crystal  symmetry  system  theory  remark  result
Mn$_3$Pt$_2$Fe$_3$  R$\bar{3}$m  at 1.5 GPa  PBEsol+DMFT  not the ground state  maximum dynamically screened moment of a d shell in the paramagnetic state 3.293 μB; maximum equal-time d-shell moment 3.510 μB
Ti2CrN  P63/mmc  -  PBEsol+DMFT  -  maximum dynamically screened moment of a d shell in the paramagnetic state 3.459 μB; maximum equal-time d-shell moment 3.766 μB
WMo$_2$S$_2$Te$_4$  P3m1  +2% [11$\bar{2}$0] uniaxial strain, lateral dimensions fixed  PBEsol+DMFT  -  maximum dynamically screened moment of a d shell in the paramagnetic state 0.064 μB; maximum equal-time d-shell moment 1.770 μB; QP mass enhancement 1.051
HfPd$_8$  I4/mmm  -  PBEsol+DMFT  -  maximum dynamically screened moment of a d shell in the paramagnetic state 0.045 μB; maximum equal-time d-shell moment 0.703 μB; QP mass enhancement 1.082
NiPt3  P4/nmm  -  PBEsol+DMFT  -  maximum dynamically screened moment of a d shell in the paramagnetic state 0.358 μB; maximum equal-time d-shell moment 1.042 μB; QP mass enhancement 1.369
WPdSi  Pnma  -  PBEsol+DMFT  -  maximum dynamically screened moment of a d shell in the paramagnetic state 0.023 μB; maximum equal-time d-shell moment 0.791 μB; QP mass enhancement 1.006
hexagonal Co$_2$Ge  P6$_3$/mmc  -  PBEsol+DMFT  -  maximum dynamically screened moment of a d shell in the paramagnetic state 0.393 μB; maximum equal-time d-shell moment 1.458 μB; QP mass enhancement 1.616
CrPt2In  P4/mmm  +1.2% biaxial strain in the (001) plane  PBEsol+DMFT  -  maximum dynamically screened moment of a d shell in the paramagnetic state 4.261 μB; maximum equal-time d-shell moment 4.357 μB
SrMnGe  P4/nmm  -  PBEsol+DMFT  -  maximum dynamically screened moment of a d shell in the paramagnetic state 2.574 μB; maximum equal-time d-shell moment 3.009 μB
TaW$_5$Mo$_4$  P4/mmm  ε$_{biax}$ = +3% in the (001) plane  PBEsol+DMFT  -  maximum dynamically screened moment of a d shell in the paramagnetic state 0.046 μB; maximum equal-time d-shell moment 1.726 μB; QP mass enhancement 1.036
CuAl2O4  Fd-3m  -  PBEsol+DMFT  -  maximum dynamically screened moment of a d shell in the paramagnetic state 0.946 μB; maximum equal-time d-shell moment 0.975 μB
Sc$_2$MnPt$_9$  I4/mmm  I4/mmm ordering, 67% unlike pairs  PBEsol+DMFT  not the ground state  maximum dynamically screened moment of a d shell in the paramagnetic state 3.915 μB; maximum equal-time d-shell moment 4.012 μB